First-principles data

NaGeSb (101̄0) (space group P6₃mc, #186), 13.9 Å thick layer
functional: PBEsol
workfunction: 3.76 eV

SrCaPtAu, (110)-cut slab, about 8 Å thick, with palladium in place of the outermost gold
functional: LDA
remark: doubtful: the k-mesh, or the interpolation on it, may be too coarse
workfunction: 2.67 eV

Ti4Ta4W3 (space group C2/m), (100) surface, 14.4 Å film
functional: r²SCAN
workfunction: 3.45 eV

V₂W₅, (001)-cut slab, thickness ≈ 14 Å, indexed as {310} in the underlying cubic cell, Mo substituted for the outermost W
functional: WC
workfunction: 3.29 eV

Ba₂Pt₃ (110) (space group Cmce, #64), 7.3 Å thick layer
functional: PBEsol
workfunction: 3.03 eV

Sc₂Cu₂Sn (110) (space group Cmmm, #65), 7.9 Å thick layer
functional: PBEsol
workfunction: 3.35 eV

Ti₄AlSiN₂ (112̄0) (space group P6̄m2, #187), 5.9 Å thick layer
functional: r2SCAN+D3(BJ)
workfunction: 3.52 eV

Fe4Pt4Ni (space group I4/mmm), (100) surface, 8.1 Å film
functional: HISS
workfunction: 4.38 eV

Ni₅As (110) (space group C2/m, #12), 4.1 Å thick layer
functional: r²SCAN
workfunction: 4.92 eV

CoPd₂ (110) (space group Immm, #71), 10.9 Å thick layer
functional: PBEsol
workfunction: 5.13 eV

MnRu5Ga4 (space group P4/mmm), (110) surface, 8.4 Å film
functional: PBEsol
workfunction: 4.82 eV

Fe5C2 (space group C2/c), (001) surface, 9.7 Å film
functional: HSE06
remark: doubtful
workfunction: 4.17 eV

arsenic(III) selenide (As₂Se₃), bromine-on-selenium substitution (Br_Se) (3-fold site) in a sheet, substituted fraction x = 1/27
functional: r2SCAN+D3(BJ)-ATM
remark: doubtful
workfunction: 4.38 eV

Au₂Cu (001) (space group I4/mmm, #139), 22.9 Å thick layer
functional: r²SCAN
workfunction: 4.94 eV

Nb₈Au (100) (space group I4/mmm, #139), 9.7 Å thick layer
functional: r²SCAN
workfunction: 3.79 eV

MnIr₅, (010)-cut slab, about 11 Å thick, with cobalt in place of the outermost iridium
functional: r²SCAN
remark: doubtful
workfunction: 4.22 eV

GdMn₂Si₂ (100) (space group I4/mmm, #139), 7.7 Å thick layer
functional: HSE03
remark: doubtful
workfunction: 4.13 eV

NbPtSeSTe₂, free-standing 2D crystal
functional: rSCAN
remark: doubtful
workfunction: 4.63 eV

TiPt₂ (010) (space group Immm, #71), 9.4 Å thick layer
functional: r²SCAN
workfunction: 4.53 eV

Pt4Pd3Sb (space group I4/mmm), (100) surface, 6.0 Å film
functional: PBEsol
workfunction: 5.21 eV

GdCr2Si2 (space group I4/mmm), (100) surface, 5.7 Å film
functional: PBEsol
remark: doubtful
workfunction: 3.98 eV

ZrNb₃Al₂C₂ (112̄0) (space group P3m1, #156), 7.8 Å thick layer
functional: LDA
workfunction: 3.61 eV

V₅Mo (100) (space group Cmmm, #65), 6.3 Å thick layer
functional: PBEsol
workfunction: 4.86 eV

NbV2C (space group Cmcm), (010) surface, 13.2 Å film
functional: r²SCAN
workfunction: 3.94 eV